Calculated properties

We ran r2SCAN on CuAuTe3 (space group C2/c) and found that its formation energy per atom is 0.06 eV per atom.